Calculated properties

According to r²SCAN+rVV10, an inhibitor layer of butanethiol (bound by BuSH + OH* → C4H9S* + H2O) on hydroxylated rutile SnO2(110), with 4.7 terminal OH and 4.7 bridging OH per nm² (1.29 nm² cell, 0.8 molecules per nm²) (remark: this layer may not form) has a mean d_S-Sn at the adsorbate-surface interface of 2.48 Å, an average total Bader charge of the largest chemisorbed fragment of a molecule of -0.42 e and an inhibitor-induced change in the dipole moment of the cell, relative to the uninhibited surface, positive if its positive end points away from the surface of 0.12 e Å.